DFT results

* WMo₃S₄Se₄ in P3m1, no. 156, uniaxially strained by +3% along [11-20]: HSE06@PBE computed smallest direct gap 1.471 eV